DFT results

According to r²SCAN+rVV10, the reaction B-O + H2 → B-H + H-O of one molecule with one B-O bond in borophosphosilicate glass (BPSG) with 3 B and 2 P atoms per 14 Si atoms (Si28B6P4O75 cell) (for cleavage of an individual 1.35 Å B–O bond chosen for a low-lying transition state, target B bearing 3 O, departing O shared by 1 B and 1 Si, bridging angle 134°) (remark: the glass is a bond-switching model; the highest of 2 saddles; the attacked bond doesn't fully break) has a zero-point correction to the transition-state energy (relative to the free gas and the empty glass) of 0.13 eV. According to ωB97X-D3(BJ), gaseous MoCp(CO)⁻ (quintet, anion of: carbonyl(cyclopentadienyl)molybdenum) (remark: a ground state's spin is unsure) has a Hirshfeld charge on the Mo atom of 0.02 e, a Hirshfeld charge on the cyclopentadienyl ligand of -0.50 e, a Hirshfeld charge on the carbonyl ligand of -0.51 e, a Hirshfeld spin population on the Mo atom of 3.16, a Hirshfeld spin population on the cyclopentadienyl ligand of 0.36 and a Hirshfeld spin population on the carbonyl ligand of 0.48. At the r²SCAN+rVV10 level, the etch step (*O)2SiF2 + PF5(g) → (*O)SiF3 + *OPF4 (PF5 breaking the Si-O back bond; once the site has reacted with 1 HF) on a-SiO2 (4.1 OH/nm²) (fourfold-coordinated Si, initially 1.57/1.58 Å from its F neighbors and 1.59/1.61 Å from its O neighbors, 1.59 Å bond dissociates, 1.45 nm² simulation cell) (remark: this method missed its lab check on barriers; one patch of a glass that a learned potential made; one site of one small amorphous model; the surface is metastable, as it has a lower form) shows an activation barrier (from the adsorbed state) of 1.26 eV, a transition-state energy (relative to the separated reactants) of 0.70 eV, a reverse barrier of 1.33 eV and an overall barrier (largest rise from any state to a later one) of 1.26 eV. At the transition-state theory on rev-vdW-DF2 with r²SCAN+rVV10's prefactor level, atomic Pd on single-layer graphene (isolated adatom) (remark: the same calculation in r2SCAN+rVV10 missed its lab check on barriers; only a scale, as the barrier is under 3 kT) shows a rate per path of hopping in the easiest direction (25 °C) of 4.7e+11 s⁻¹, a rate per path of hopping in the easiest direction (100 °C) of 6.2e+11 s⁻¹, a rate per path of hopping in the easiest direction (250 °C) of 8.6e+11 s⁻¹ and a rate per path of hopping in the easiest direction (400 °C) of 1e+12 s⁻¹. At the PBEsol on rescaled r²SCAN geometries (VASP) level, P on Ge's site at the intrinsic stacking fault on (111) in Ge (Fd-3m) (charge 0, with its carrier, as in a heavily doped crystal) (remark: not checked against measurements) shows a segregation energy (on the site nearest the fault plane, negative if bound) of -0.031 eV. According to PBEsol ΔSCF on r²SCAN+rVV10 geometries, a surface N atom (bonded to Si, and to Mo of the adsorbate; accepting an H bond from N; level with the adsorbate-free surface's top heavy atom) beside the adsorbed product of the step N-H* + MoCl5 → N-MoCl4* + HCl on β-Si3N4(0001) slab terminated by 6.0 NH2 and 6.0 NH per square nanometer of surface (θ = 0.67 nm⁻²) (remark: its lab check passed, but had no case like this; the product may have lower forms) has a core-level N 1s binding energy (from the vacuum level of the adsorbate-free surface, calibrated to one measured line) of 401.24 eV and a core-level N 1s binding-energy shift (relative to the substrate's own line) of 0.69 eV. At the optB88-vdW//rev-vdW-DF2 level, the reaction SiIN(CH3)2* → N(CH3)2* + SiI* on Si-terminated tetragonal WSi2(112) (remark: the same calculation in rev-vdW-DF2 missed its lab check) shows an activation barrier from the adsorbed reactant of 0.13 eV. According to LAK on r²SCAN+rVV10 geometries, V-doped 2H-MoSe2 (P63/mmc) with 2% of Mo sites substituted (3.2×10²⁰ cm⁻³) (layered bulk, periodic dopants (q = 0), undoped r2SCAN+rVV10 cell, w/o SOC) (remark: the same calculation in HSE06 missed its lab check) has an optical effective mass along c (undoped host with as many holes in rigid bands) of 1.14 m_e and an optical effective mass perpendicular to c (undoped host with as many holes in rigid bands) of 0.869 m_e. According to transition-state theory on rev-vdW-DF2//r²SCAN+rVV10, the reaction WF5* → WF4* + F* (further dissociation; following WF6 → WF5* + F*; the grafted W is bonded to three Ir of the surface) on bare Ir(111) (1.02 nm² cell) (remark: not checked against measurements) has a log10 of the rate constant of crossing the barrier in s⁻¹ (from the start of the path, 100 °C) of 9.9, a log10 of the rate constant of crossing the barrier in s⁻¹ (from the start of the path, 200 °C) of 10.4, a log10 of the rate constant of crossing the barrier in s⁻¹ (from the start of the path, 300 °C) of 10.8 and a log10 of the rate constant of crossing the barrier in s⁻¹ (from the start of the path, 400 °C) of 11.0. At the r²SCAN-D4//ωB97X-D3(BJ) level, the gas-phase formation of WHCl4 and SiCl(CH3)3 from WCl5 and SiH(CH3)3 via ligand exchange (remark: not checked against measurements; strong spin-orbit coupling is left out) shows an activation enthalpy at 298 K (from separated reactants, doublet path) of 27.8 kJ/mol. At the harmonic transition-state theory on RPBE//rev-vdW-DF2 level, Ru(CH3)* + H* -> Ru* + CH4* on ruthenium(0001) (remark: only an estimate, as no saddle converged) shows a log10 of the forward rate constant in s⁻¹ (200 °C, per site at unit coverages) of 3.9, a log10 of the forward rate constant in s⁻¹ (300 °C, per site at unit coverages) of 5.5, a log10 of the forward rate constant in s⁻¹ (400 °C, per site at unit coverages) of 6.6 and a log10 of the backward rate constant in s⁻¹ (300 °C, per site at unit coverages) of 6.9. According to optB88-vdW//rev-vdW-DF2, PF* on Si-terminated IrSi(011) (setting with b < a < c) (remark: the same calculation in rev-vdW-DF2 missed its lab check) has a formation energy (against HF(g), PH3(g) and H2(g)) of -1.53 eV.